Calculated properties

Within DFT-r2SCAN, the (100) facet of Rb<sub>2</sub>NiH<sub>4</sub> (rubidium nickel hydride) (I4/mmm) (14.6 Å thin film) is found to have a calculated bandgap of 1.38 eV.
Within PBEsol+DMFT, the (110) facet of Hf-Fe-Ir-Ga compound HfFeIrGa (F-43m) (6.5 Å thin film) is found to have a calculated bandgap of 0.00 eV.
The (100) facet of InGaNSb (Pmn2<sub>1</sub>) (5.7 Å thin film) was studied in r2SCAN+SOC, where its calculated bandgap equals 0.82 eV.
zircon-type gadolinium chromate(V) was studied in DFT-HSE06 (remark: doubtful), where its calculated bandgap equals 1.25 eV.
The (0001) surface of Ba3Sr3Ca (P63/m) (13.7 Å film) was studied in DFT-HSE06, where its calculated bandgap equals 0.00 eV.
The (311) facet of Cu<sub>2</sub>O (dicopper oxide) (Pn-3m) (3.8 Å thin film) was studied in r2SCAN+D4, where its calculated bandgap equals 0.64 eV. In the lab, bulk Cu2O (cubic, Pn-3m) shows a band gap of 2.17 eV (298 K).
The (110) facet of Fe-Zn compound FeZn (P4/mmm) (7.1 Å thin film) was studied in DFT-r2SCAN, where its calculated bandgap equals 0.00 eV.
The (010) facet of Ni-In compound Ni<sub>7</sub>In<sub>3</sub> (C2/m) (5.7 Å thin film) was studied in DFT-HSE06, where its calculated bandgap equals 0.00 eV.
Within HISS, the (100) surface of Co2Ge (Pnma) (7.4 Å film) is found to have a calculated bandgap of 0.00 eV. Experimentally, bulk Co2Ge (hexagonal, P63/mmc) has a band gap of 0 eV (metallic, no gap).
Within GFN1-xTB (tight binding), Cu<sub>2</sub>CdI<sub>4</sub> (copper cadmium iodide) (Fmm2) is found to have a calculated bandgap of 2.57 eV.
The (010) facet of BaRh<sub>2</sub>Si<sub>2</sub> (barium rhodium silicide) (P2<sub>1</sub>/c) (13.3 Å thin film) was studied in DFT-HSE06, where its calculated bandgap equals 0.00 eV.
Within DFT-HSE06, the (100) facet of BaAl<sub>2</sub>S<sub>4</sub> (barium aluminum sulfide) (P4/nbm) (11.5 Å thin film) is found to have a calculated bandgap of 4.48 eV. When bulk BaAl2S4 (cubic, Pa-3) is measured, the band gap is 4.1 eV.
Within r2SCAN+SOC, Ba2CuZn (R3m) is found to have a calculated bandgap of 0.00 eV.
InGa3S4 (Cm) was studied in HSE06+D3(BJ), where its calculated bandgap equals 2.25 eV.
Cs<sub>2</sub>CaICl<sub>3</sub> (Immm) was studied in M06-2X, where its calculated bandgap equals 7.21 eV.
Within HSEsol, Y2Co3Al (R-3m) is found to have a calculated bandgap of 0.00 eV.